- Ni substituting for Cu at the coincidence interface of Al-terminated θ-CuAl2(001) with Ta-terminated WC-type TaN(0001), preferred site, area per solute 1.08 nm², surface cell ratio 3:15, relative rotation 15°, residual TaN strain 0.1% / -3.7%: r²SCAN (remark: an idealized interface, with no sites tried inside the TaN) shortest Ni-Al distance from the solute 2.35 Å, shortest Ni-Cu distance from the solute 2.37 Å, Bader charge on the Ni solute atom -3.54 e, Voronoi volume of the Ni solute 12.1 Å³
- cubic calcium fluoride, F–F defect pair (F_i–F_i), most stable geometry for each charge state: HSE (remark: the spin is unsure; the supercell may bias an open shell's anisotropy; not checked against measurements) thermodynamic transition level ε(+1/0) relative to the valence band maximum at a hydrostatic volumetric strain of -1.5% 1.019 eV, thermodynamic transition level ε(+1/0) relative to the valence band maximum at a hydrostatic volumetric strain of +1.5% 1.079 eV, ε(+1/0) − E_VBM at -2% (001) biaxial strain, lowest-energy orientation 0.888 eV, ε(+1/0) − E_VBM at +2% (001) biaxial strain, lowest-energy orientation 0.982 eV, Fermi level above EV at which the stable charge state changes between +1 and 0, for the lowest-energy defect orientation at -1% strain under uniaxial stress along [110] 1.028 eV, Fermi level above EV at which the stable charge state changes between +1 and 0, for the lowest-energy defect orientation at +1% strain under uniaxial stress along [110] 1.030 eV
- wurtzite AlN (space group P63mc), Li on Al's site next to Sc on Al's site, charge +1, spin 3/2, about Cs symmetry, nucleus: Al with 4 N at 1.87 to 1.89 Å, 5.1 Å from the atom with the most spin, mean of 2 alike: PBEsol on HSE06 geometries ²⁷Al quadrupolar coupling constant 2.94 MHz, spin density integrated over the atom's Voronoi cell 0.000 electrons
- amorphous Ga2O3, O atom (bonded to 3 Ga; 3.51 Å from the defect) at interstitial H (charge -1; as H on metal; nearest metals Ga at 1.7 Å, Ga at 1.8 Å, Ga at 2.6 Å, Ga at 2.9 Å and Ga at 3.2 Å): HSE06 on r2SCAN geometries (remark: such values missed their lab check; a learned potential made the glass; usually not the lowest form at this charge) C_Q(¹⁷O) 6.58 MHz
- ruthenium (space group P63/mmc), freestanding 2.99-nm-thick (0001)-oriented thin film, 14-atomic-layer slab, ordered F adsorption on the top side at a coverage of 7.9 × 10¹⁴ atoms/cm²: r²SCAN DOS(EF) normalised by the number of atoms in the conductor 0.911 states/(eV atom)
- clean Rh(111) surface, surface Rh atom (bonded to 9 Rh, and to Ru of the adsorbate; level with the adsorbate-free surface's top heavy atom; one of 3 alike) beside intact adsorbed RuCp2, areal coverage of 1.01 per square nanometer: PBEsol ΔSCF on r2SCAN+rVV10 geometries (remark: its lab check passed, but had no case like this; partly dissociated, with a bond stretched by over 18%; at best metastable, as a reacted form is lower) Rh 3d5/2 core-level binding energy (CLBE, Fermi-level reference, aligned to one measured peak) 307.04 eV, Rh 3d5/2 core-level shift with respect to the substrate line -0.18 eV
- second transition state in the aqueous cleavage of the Si-O bond of SiF3-OAl(OH)3⁻ (a cluster model of a silicate of Al) by HF2⁻, 3 further explicit waters, etchant at 1 mol/L, associative path; at this point: Si-O forms and H transfer: ωB97M-V/SMD//B3LYP-D4 (remark: continuum solvation is poor at so high a charge) Wiberg bond index of the Si–O bond to the leaving group 0.65, IAO atomic charge at the Si centre 2.02 e, leaving-oxygen IAO charge -0.99 e, WBI(Si–O, forming) 0.08
- β-Si3N4(0001) surface with 6.0 NH2 and 6.0 NH groups per nm², Si atom (in a molecule with no bond to the surface; bonded to 2 H and 2 N) of intact adsorbed SiH2(NHtBu)2, areal coverage of 0.67 per square nanometer: r2SCAN+rVV10 smallest bonded Si–H distance 1.49 Å, maximum bond distance r_max(Si–H) 1.50 Å, d_Si-N 1.71 Å, height z (z = 0 at the top heavy atom of the adsorbate-free surface) 3.1 Å
- reaction 106/5 CuAl(s) + Cu(acac)2(g) → 37/15 Cu9Al4(s) + 4/3 Al2O3(s) + 13/6 Al4C3(s) + 7/2 CH4(g), acac: acetylacetonate: RPBE//rev-vdW-DF2 (remark: this method missed its lab check, putting depositions too far uphill) ΔE_elec of reaction -13.02 eV, free energy of reaction, ΔGr, at 200 °C and a partial pressure of 1 bar for each gas -14.05 eV, free energy of reaction, ΔGr, at 300 °C and a partial pressure of 1 bar for each gas -14.16 eV, free energy of reaction, ΔGr, at 400 °C and a partial pressure of 1 bar for each gas -14.30 eV
- gaseous SiH3(NHMe), name: (methylamino)silane: G0W0@ωB97X-D3(BJ)//ωB97X-D3(BJ) electron binding energy of occupied level 7, numbered downward from the highest with degenerate levels taken together 18.3 eV
- hydroxylated (101) face of α-cristobalite SiO2 with 4.9 OH nm⁻² present as single silanols, band of the skeletal bend at Mo bonded to three N and O (mixed with the skeletal bend at N bonded to two C and Mo; 2 modes per cell) at the reacting site before the step O-Mo(NMe2)3* → O-MoH(NMe2)2* + MeN=CH2 (earlier: Mo(NMe2)4 binds at O-H and loses NMe2 as HNMe2), A_cell = 1.6 nm²: rev-vdW-DF2 (remark: such values missed their lab check in r2SCAN+rVV10; less sure, as it couples to atoms that were held) intensity-weighted average harmonic wavenumber 339 1/cm
- amorphous In-Ga-Zn oxide (In:Ga:Zn = 1:4:1), O atom (bonded to 2 In and 1 Zn; 3.17 Å from the defect) at an O vacancy (charge +2; the missing O was bonded to 1 In, 1 Ga and 1 Zn; nearest metals Ga at 2.4 Å, Zn at 2.6 Å, In at 2.6 Å, Ga at 2.8 Å and Ga at 2.9 Å): LAK on r2SCAN geometries (remark: such values missed their lab check; a learned potential made the glass) C_Q(¹⁷O) 4.34 MHz
- α-alumina, Cu–N defect pair (Cu_i–N_O), charge state -1, total spin 1/2, approximate point group C1: HSE (remark: this charge is never the stable one) total aluminum spin population 0.30 electrons, total copper spin population 0.24 electrons, total nitrogen spin population 0.01 electrons, total oxygen spin population 0.46 electrons
- RuSi (space group Pm-3m), dissolved Ni, rich limits set by the pure elements or spontaneous vacancies, ignoring other compounds: RPBE on r2SCAN geometries (remark: the same calculation in r2SCAN missed its lab check; this route is in doubt) equilibrium Ea for Ru-vacancy-assisted diffusion from the ground-state site, Ru-rich 4.41 eV, Q (V_Ru mechanism, equilibrium, Si-rich, from the most stable site) 3.72 eV
- gas-phase reaction BH2CH3 + H2 → BH3 + CH4: transition-state theory with Eckart tunneling on PW6B95-D3(BJ)//ωB97X-D3(BJ) (remark: the same calculation in ωB97M-V missed its lab check on rates) log10 of the high-pressure-limit rate constant (cm³ molecule⁻¹ s⁻¹) at 100 °C -21.9, log10 of the high-pressure-limit rate constant (cm³ molecule⁻¹ s⁻¹) at 200 °C -20.0, log10 of the high-pressure-limit rate constant (cm³ molecule⁻¹ s⁻¹) at 300 °C -18.7, log10 of the high-pressure-limit rate constant (cm³ molecule⁻¹ s⁻¹) at 400 °C -17.8
- W at the Σ17 (410)[001] symmetric tilt grain boundary in fcc Cu, one solute atom per 0.79 nm²: RPBE (remark: only its sign in r2SCAN was checked against measurements) Rice-Wang ΔW_sep per solute, no solute migration to a better surface site after cleavage (< 0 embrittling) 1.40 eV